DFT results

compound; theory; result
Cd-doped GaP (3×10¹⁶ cm⁻³) under +0.6% strain; effective-mass theory with HSE06 parameters and dopant level; "binding energy 60.6 meV; rms radius 1.93 nm"
Mg-doped InP (2×10¹⁶ cm⁻³) under +0.2% strain; VASP (PBEsol); "binding energy 33.0 meV; rms radius 3.23 nm; freeze-out temperature 96.0 K"
Si:Ga ([Ga] = 3.5×10¹³ cm⁻³, strain ε = +0.42%); VASP (r²SCAN); "binding energy 41.7 meV; rms radius 2.58 nm; freeze-out temperature 54.6 K"
+0.5%-strained GaAs with germanium doping of 2.2×10¹³ cm⁻³; VASP (r²SCAN); "binding energy 25.7 meV; rms radius 3.71 nm; freeze-out temperature 36.6 K"
GaP doped with beryllium to a concentration of 1×10¹⁵ cm⁻³ at a strain of +0.5%; VASP (r²SCAN); "binding energy 45.9 meV; rms radius 2.45 nm"
Si with 9×10¹⁴ cm⁻³ B at +0.36% strain; VASP (PBEsol); "binding energy 35.5 meV; rms radius 2.98 nm; freeze-out temperature 67.9 K"
GaP with 1×10¹⁴ cm⁻³ Mg at +0.6% strain; effective-mass theory with HSE06 parameters and dopant level; "binding energy 43.5 meV; rms radius 2.55 nm"
GaAs with 1×10¹³ cm⁻³ Si at −0.31% strain; VASP (r²SCAN); "binding energy 25.7 meV; rms radius 3.82 nm; freeze-out temperature 33.3 K"
P-doped SiC (1×10¹⁶ cm⁻³) under +0.6% strain; VASP (PBEsol); "binding energy 44.0 meV; rms radius 2.98 nm; freeze-out temperature 111 K"
InP doped with cadmium to a concentration of 1×10¹⁵ cm⁻³ at a strain of +0.35%; VASP (PBEsol); "binding energy 39.3 meV; rms radius 2.70 nm; freeze-out temperature 73.5 K"
antimony-doped silicon (7.5×10¹⁴ cm⁻³) at a strain of −0.1%; effective-mass theory with HSE06 parameters and dopant level; "binding energy 34.9 meV; rms radius 3.21 nm"
Si doped with 1×10¹⁵ cm⁻³ Bi; VASP (r²SCAN); "binding energy 56.6 meV; freeze-out temperature 80.4 K"
−0.55%-strained InP with carbon doping of 3×10¹³ cm⁻³; VASP (r²SCAN); "binding energy 38.9 meV; rms radius 2.61 nm; freeze-out temperature 50.4 K"
Si:Al ([Al] = 1.5×10¹³ cm⁻³, strain ε = +0.42%); VASP (r²SCAN); "binding energy 39.7 meV; rms radius 2.69 nm; freeze-out temperature 48.5 K"